First-principles data

ωB97M-V/SMD//B3LYP-D4 run on aqueous-phase oxidation of Ge(OH)3-SiH3 at its Ge-Si bond by a peracetic acid/HF mixture (SiGe cluster model), 3 extra waters included explicitly, relative to the preassociated etchant at 1 M, multistep oxidation path (remark: this method missed its lab check; no saddle was found, so a constrained structure stands in for it) finished: electronic energy of the fifth transition state relative to the separated reactants (Si-O forms) = -87.3 kJ/mol, electronic energy of the seventh transition state relative to the separated reactants (Si-F breaks and H transfer) = -48.2 kJ/mol